According to HSE12s, Ga4CN2O (space group I-42m, tetragonal) has a calculated E_gap of 2.92 eV.

According to PBEsol, AlGaCu2Se3S (space group P1, triclinic) has a calculated E_gap of 0.68 eV.

According to PET-OMat-S (machine-learned potential), PtNb4 (space group Fmmm, orthorhombic) has a Voigt–Reuss–Hill shear modulus of 51.10 GPa, a Young's modulus (Voigt–Reuss–Hill average) of 140.3 GPa, a Poisson's ratio νH in the Hill approximation of 0.373, a vL (polycrystal) of 4.873 km/s, a transverse wave speed cT in a polycrystalline solid of 2.192 km/s and a Debye temperature derived from elastic moduli of 282.4 K.

According to HISS, TiFeO3 (space group Amm2) has a largest single-site spin moment (m_max) of 3.528 μB. Experiment gives TiFeO3 (R-3) an ordered moment of 4 μB (for Fe, approximate, neutron diffraction).

According to LDA, TaCrSiC3 (space group P3m1) (remark: doubtful: it includes the strain energy of another functional's geometry) has an E_f of 0.25 eV/atom.

According to MACE-MPA-0 (machine-learned potential), AgGaTe2 (space group I-42d) (-2.25% uniaxial strain along [110]) (remark: without LO-TO splitting) has a top zone-centre optical mode of 185 cm^-1.

At the RS-DDH level, Mg2SSe (space group R-3m) (at 10 GPa) shows a calculated E_gap of 3.30 eV.

At the vdW-DF2 level, B2 AlCo (space group Pm-3m, cubic) shows a density of states N(E) averaged over approximately EF ± 0.4 eV of 0.564 states/eV per atom.